W4BC (P2/c), +1.5% biaxial strain in the (100) plane by DFT (r2SCAN) → density of states within about 0.4 eV of the Fermi level 0.421 states/eV per atom, energy relative to the unstrained cell 8.859 meV/atom, mean in-plane stress, positive in tension 7.438 GPa